Computed values

Within r2SCAN+D3(BJ), a neutral In vacancy (site 2 of 7) in In7GaTe3Se5 (P3m1) (48-atom cell) is found to have a mean outward displacement of first-shell atoms from the defect site of -0.755 angstrom and a maximum displacement of a host atom from its unrelaxed position of 1.943 angstrom.
The (010) surface of CaNiAl (Pbcm) (11.2 Å film) was studied in PBEsol, where its surface energy equals 1.51 J m⁻².
Br substituting for I (site 2 of 3) in ZrI2Cl (Amm2) (1 in 16) was studied in HSE06+D3(BJ), where its calculated E<sub>gap</sub> (HOMO-LUMO) equals 0.698 eV.
A neutral Ta vacancy in Cs<sub>2</sub>TaBr<sub>6</sub> (Fm-3m) (36 atoms per supercell, pure elements as reference) was studied in r²SCAN, where its energy of formation equals 3.60 eV.